Simulation summary

Zr6CuGa2 in No. 157, Sn(Ga) center, 1 in 12; DFT-r2SCAN; density of states within about 0.4 eV of the Fermi level 1.037 states/eV per atom
Ga7P6As in No. 8; DFT-HSE06; calculated widest gap near the Fermi level 2.208 eV; calculated gap between filled and empty levels 2.208 eV
Cs2Rb2K4Pd3PtTe8 in No. 1; rev-vdW-DF2 (remark: doubtful: it includes the strain energy of another functional's geometry); energy of mixing from CsRbK2Pt2Te4 and CsRbK2Pd2Te4 in the C2 structure 0.662 meV/atom
K2SnZrSe4 in P2/m, neutral Se vacancy (next to 3 K, 1 Sn and 2 Zr), 32-atom cell, from the pure elements; vdW-DF2 (remark: doubtful: it includes the strain energy of another functional's geometry); formation energy 3.2 eV
Ti2TaB6 in P-31m, neutral B vacancy, 27-atom cell; DFT-PBEsol; density of states within about 0.4 eV of the Fermi level 0.160 states/eV per atom
Li2CdSb, (110) thin film, about 7 Å thick, with Mg for the outermost Cd; DFT-PBEsol; calculated band gap 0.0 eV
Sr4Cu2Al3 in C2/m; optPBE-vdW; density of states within about 0.2 eV of the Fermi level 0.655 states/eV per atom
(1 1 0)-oriented TiMn2Sb surface in No. 225, 6.4 Å film; BEEF-vdW (remark: doubtful); net magnetic moment 0.8 μB per atom
UCu2Ge2 in No. 139, Y(U) center, 1 in 5; DFT-r2SCAN; density of states within about 0.4 eV of the Fermi level 0.469 states/eV per atom; spin polarisation near the Fermi level 57.36 %; net spin moment of the cell 10.77 μB; largest spin moment on one atom 2.500 μB
La2NiSn4 in Amm2, (110) surface, 6.4 Å film; DFT-HSE06; density of states within about 0.2 eV of the Fermi level 0.234 states/eV per atom
(1 0 0)-oriented Cs2MgBr4 surface in No. 139, 10.7 Å film; SCAN+rVV10 (remark: doubtful: it includes the strain energy of another functional's geometry); surface energy 0.2 J/m²
BaCaCoN2 in No. 12; DFT-r2SCAN (remark: doubtful: it includes the strain energy of another functional's geometry); formation energy -0.6 eV per atom
B4NP2As in No. 8, Si(B) center (next to 3 As and 1 P), 1 in 16; HISS; density of states within about 0.4 eV of the Fermi level 0.107 states/eV per atom
Au3In4Sn2 in No. 119; HISS (remark: doubtful); density of states within about 0.4 eV of the Fermi level 0.304 states/eV per atom
VCuAl, (001) thin film, about 8 Å thick, with Mn for the outermost Cu; DFT-PBEsol; net magnetic moment 1.3 μB per atom
CdRhF6 in No. 148, V(F)^0 center, 32-atom cell, from the pure elements; SevenNet-0 (machine-learned potential); formation energy 2.4 eV